Formula & Space group & Case & Theory & Remark & Result \\
\hline
Sr:Hf0.5Zr0.5O2 in the antipolar Pbca phase, 6.25 cation% Sr, with compensating V_O on 3.12% of O sites & - & clamped to the polar phase's (111) plane at 0% biaxial strain, in its own lowest orientation, one quasi-random Hf15Zr15Sr2O62 cell & r2SCAN meta-GGA & not checked against measurements & total energy relative to the ferroelectric orthorhombic (Pca2_1) film -19.1 meV per formula unit \\
Si2H6 adsorbed on Si-terminated tetragonal WSi2(112) precovered with 9.6 CO per nm² & - & 1.24 nm² cell & optB88-vdW//rev-vdW-DF2 & the same calculation in rev-vdW-DF2 missed its lab check on clean surfaces; the surface itself rearranges; the layer rearranges into a lower form than its reference; an adsorbed state may be short-lived; the layer has a lower arrangement that the search missed; the search may have missed a lower arrangement of the layer; may include a further rebuilding of the surface; the layer is metastable & adsorption energy, with more negative values meaning stronger binding -0.53 eV; adsorption energy penalty vs. the clean surface (positive = weaker binding) -0.07 eV \\
Ru(EtCp)2 adsorbed on GaN(0001), with OH on three in four of the top Ga atoms and H2O on the rest & - & coverage 0.95 per nm², intact & ωB97M-V//r2SCAN+rVV10 & not checked against measurements; the slab has an unscreened polarization field; the surface is metastable, as it has a lower form & Ead (negative values indicate attraction to the surface) -0.89 eV \\
Mo & Im-3m & Ru-C pair (Ru on Mo's site and interstitial C), 108-site supercell, 1.92 Å apart, sharing no host neighbours, C beside 5 Mo & r2SCAN meta-GGA & - & relaxation volume change ΔV_rel on pairing -0.5 Å^3; maximum displacement d_max of the host atoms 0.36 Å; net Bader charge of ruthenium -0.58 e; shortest ruthenium-molybdenum distance 2.58 Å; offset Δr(Ru) from the lattice site 0.41 Å; net Bader charge of carbon -1.36 e \\
SiH2I2 adsorbed on Ni/Si-terminated NiSi(111) precovered with 1.9 (Cp) per nm² & - & 1.54 nm² cell & RPBE//rev-vdW-DF2 & the same calculation in rev-vdW-DF2 missed its lab check on clean surfaces; an adsorbed state may be short-lived & adsorption energy, with more negative values meaning stronger binding 0.18 eV \\
low quartz (SiO2) & - & N_O–S_O, in its lowest form at each charge & HSE06 hybrid DFT & not checked against measurements & relaxation volume in charge state -1 with the Fermi level at the valence band maximum 24.3 Å^3; charge-state -1 relaxation volume, Fermi level pinned to the conduction band edge 7.5 Å^3; dE_f/dε_∥ ((001) biaxial strain, tension positive, charge state -1, EF = E_VBM) -102 meV/%; strain sensitivity of the defect formation energy under [100] uniaxial tensile stress, signed minimum over orientations (q = -1, Fermi level at VBM) -69 meV/%; strain coefficient of the formation energy (tension positive) for uniaxial loading along [100] with free lateral relaxation, most positive over orientations, charge -1, Fermi level at EV -31 meV/% \\
SiHCl3* → SiHCl2* + Cl* step on RhSi(011) with Si termination, MnP prototype, axes b < a < c, and 20.2 Rh per nm² preadsorbed & - & 1.58 nm² cell & harmonic transition-state theory on RPBE//rev-vdW-DF2 & an adsorbed state may be short-lived; it may split as it lands; the saddle is mainly another motion than the bond's breaking; the reactant is unbound in this method, so this means little & log10(kf/s⁻¹) at 200 °C 9.0; log10(kf/s⁻¹) at 300 °C 9.6; log10(kf/s⁻¹) at 400 °C 10.0 \\
F-covered monoclinic HfO2(-111), 18.3 F atoms/nm² & - & reaction Hf* + PEt3(g) → Hf(PEt3)* at a top Hf atom (originally bonded to 6 F; already out on the surface, 6.3 Å from its lattice site), in a rebuilt form of the surface, 1.31 nm² cell & ωB97M-V//r2SCAN+rVV10 & not checked against measurements; the surface has many rebuilt forms, and lower ones may exist; the surface is metastable, as it has a lower form & reaction energy of the ligand uptake step -2.09 eV \\